{"formula": "monoclinic Cr5NaSe8", "sg": "C2/m", "case": "transition: Curie", "xc": "PBE force theorem, Monte Carlo", "magnetic ordering temperature TC (force theorem) [K]": 237}
{"formula": "orthorhombic CoTeSe", "sg": "Pmn2_1", "case": "transition: Curie", "xc": "PBE force theorem, Monte Carlo", "magnetic ordering temperature TC (force theorem) [K]": 184}
{"formula": "rhombohedral Co17Lu2", "sg": "R-3m", "case": "transition: Curie", "experiment": "Co17Lu2 (P63/mmc): Curie temperature = 1157 K", "xc": "PBE force theorem, Monte Carlo", "magnetic ordering temperature TC (force theorem) [K]": 1206}
{"formula": "FeB-type MnB", "case": "transition: Curie", "experiment": "Curie temperature = 578 K", "xc": "PBE force theorem, Monte Carlo", "magnetic ordering temperature TC (force theorem) [K]": 937}
{"formula": "tetragonal Ni8Li", "sg": "I4/mmm", "case": "transition: Curie", "xc": "PBE force theorem, Monte Carlo", "magnetic ordering temperature TC (force theorem) [K]": 308}
{"formula": "cubic Co3MnN", "sg": "Pm-3m", "case": "transition: Curie", "xc": "PBE force theorem, Monte Carlo", "magnetic ordering temperature TC (force theorem) [K]": 959}
{"formula": "cubic PdIrCo6", "sg": "Fm-3m", "case": "transition: Curie", "xc": "PBE force theorem, Monte Carlo", "magnetic ordering temperature TC (force theorem) [K]": 1034}
{"formula": "cubic Cr4FeLiSe8", "sg": "F-43m", "case": "transition: Curie", "xc": "PBE force theorem, Monte Carlo", "magnetic ordering temperature TC (force theorem) [K]": 293}
{"formula": "monoclinic FeCuF6", "sg": "P2_1/c", "case": "transition: Curie", "xc": "PBE force theorem, Monte Carlo", "magnetic ordering temperature TC (force theorem) [K]": 707}
{"formula": "cubic Fe2SrNaO6", "sg": "Fm-3m", "case": "transition: Curie", "xc": "PBE force theorem, Monte Carlo", "magnetic ordering temperature TC (force theorem) [K]": 376}
{"formula": "Y2Co17", "sg": "R-3m", "case": "transition: Curie", "experiment": "Curie temperature = 1167 K (Th2Zn17 type)", "xc": "PBE force theorem, Monte Carlo", "magnetic ordering temperature TC (force theorem) [K]": 1224}